Calculated properties

We ran r²SCAN on the (001) surface of Fe2Pd6Au (space group Fmmm) (11.7 Å film) and found that its surface energy per unit area is 1.9 J/m^2. When a (100)-oriented surface of tetragonal Nb$_{6}$WPd (space group I4/mmm, No. 139) (11.4 Å film) is calculated with r²SCAN+rVV10, the surface energy per unit area is 2.7 J/m^2. We ran r²SCAN+SOC on a (100)-oriented surface of tetragonal CaAuCuGe$_{2}$ (space group I$\bar{4}$m2, No. 119) (6.3 Å film) (remark: doubtful: it includes the strain energy of another functional's geometry) and found that its surface energy per unit area is 1.0 J/m^2. We ran HISS on a (110)-oriented surface of tetragonal Zr$_{5}$TaZn$_{4}$ (space group P4/mmm, No. 123) (7.1 Å film) (remark: doubtful: it includes the strain energy of another functional's geometry) and found that its surface energy per unit area is 2.0 J/m^2. When the (110) surface of K2OsBr6 (space group C2/m) (11.7 Å film) is calculated with optPBE-vdW (remark: doubtful: it includes the strain energy of another functional's geometry), the surface energy per unit area is 0.2 J/m^2. We ran r²SCAN+SOC on a (11$\bar{2}$0)-oriented surface of hexagonal BaPd$_{2}$Ga (space group P6$_{3}$/mmc, No. 194) (8.8 Å film) (remark: doubtful: it includes the strain energy of another functional's geometry) and found that its surface energy per unit area is 0.8 J/m^2. We ran HSE06 on a (10$\bar{1}$1)-oriented surface of rhombohedral MgCu$_{2}$Se$_{2}$ (space group R$\bar{3}$m, No. 166) (10.0 Å film) and found that its surface energy per unit area is 0.4 J/m^2. When a (110)-oriented surface of orthorhombic IrIn$_{3}$ (space group Pnma, No. 62) (11.1 Å film) is calculated with PET-OMAD-S (machine-learned potential), the surface energy per unit area is 0.9 J/m^2. We ran mBEEF on the (11-20) surface of BaSn2Te3 (space group P-3m1) (9.2 Å film) (remark: doubtful: it includes the strain energy of another functional's geometry) and found that its surface energy per unit area is 0.2 J/m^2. We ran r²SCAN on a (110)-oriented surface of tetragonal La$_{3}$Cu (space group P4/mmm, No. 123) (10.3 Å film) and found that its surface energy per unit area is 0.7 J/m^2. When a (010)-oriented surface of orthorhombic Sc$_{2}$ZrNiAu$_{2}$Al$_{3}$ (space group Amm2, No. 38) (12.5 Å film) is calculated with PBEsol, the surface energy per unit area is 1.8 J/m^2. When a (010)-oriented surface of monoclinic ordered ZnS$_{0.2}$Se$_{0.4}$Te$_{0.4}$ (space group Cm, No. 8) (8.2 Å film) is calculated with PET-OMat-S (machine-learned potential), the surface energy per unit area is 0.2 J/m^2. We ran PET-OMat-S (machine-learned potential) on a (11$\bar{2}$0)-oriented surface of hexagonal CaY$_{3}$ (space group P$\bar{6}$m2, No. 187) (7.2 Å film) and found that its surface energy per unit area is 0.8 J/m^2. When the (110) surface of Ga2NP (space group Pmc21) (12.1 Å film) is calculated with PET-OMAD-S (machine-learned potential), the surface energy per unit area is 0.7 J/m^2. When the (11-20) surface of YScAl2N4 (space group R3m) (7.8 Å film) is calculated with r²SCAN, the surface energy per unit area is 2.2 J/m^2. We ran r²SCAN on the (10-10) surface of Sc4RhInGa2 (space group R-3m) (6.8 Å film) and found that its surface energy per unit area is 1.3 J/m^2.